DFT results

With DFT-r2SCAN, we obtain for a (102) slab of tetragonal TcMn2Os in P4/mmm a surface energy of 2.76 J/m2.